We ran r²SCAN on La2Cu3GaGe4 (P-4m2, no. 115) and found that its Ge 4p orbital occupancy per atom is 3.0 and its band center ε_4p − EF of occupied Ge states is -3.39 eV.
When Ti7Nb3Ga3Sb3 (P-62m, no. 189) is calculated with r²SCAN, the Ga 4p orbital occupancy per atom is 2.5, the band center ε_4p − EF of occupied Ga states is -2.56 eV, the Sb 5s orbital occupancy per atom is 1.4, the band center ε_5s − EF of occupied Sb states is -10.55 eV, the Sb 5p orbital occupancy per atom is 3.6 and the band center ε_5p − EF of occupied Sb states is -3.93 eV.
We ran r²SCAN+U on SrMoSiO5 (C2/c, no. 15) and found that its electron effective mass m* is 2.50 m₀.
When NbMo2 (I4/mmm, no. 139) is calculated with r²SCAN, the plasma energy ħω_p is 7.22 eV, the RMS Fermi velocity is 8.59 ×10⁵ m/s, the ρλ is 8.58 ×10⁻¹⁶ Ω m², the min. plasma freq. is 6.69 eV, the ħω_p (max) is 7.47 eV and the best-axis ρλ is 8.08 ×10⁻¹⁶ Ω m².